First-principles data

At the DFT-PBEsol level, tetragonal Ni3Fe [I4/mmm] (-1.2% biaxial strain in the (001) plane) shows a strain normal to the (001) plane of 1.375 %.